Calculated properties

Crystal & Symmetry & Case & Theory & Remark & Equilibrium activation enthalpy of vacancy-assisted diffusion, with its most stable site as the zero of energy [eV] \\
\hline
Hf & P6$_3$/mmc & dissolved Au & RPBE on r²SCAN geometries & the same calculation in r2SCAN missed its lab check on differences between solutes & 2.86 \\
W & Im-3m & dissolved Ca & RPBE on r²SCAN geometries & the same calculation in r2SCAN missed its lab check on differences between solutes & 4.52 \\
Rh & Fm-3m & dissolved Cd & RPBE on r²SCAN geometries & the same calculation in r2SCAN missed its lab check on differences between solutes & 3.19 \\
Au & Fm-3m & dissolved Ag & r2SCAN & this method missed its lab check on differences between solutes & 0.98 \\
Ag & Fm-3m & dissolved K & PBEsol on r²SCAN geometries & the same calculation in r2SCAN missed its lab check on differences between solutes & 1.29 \\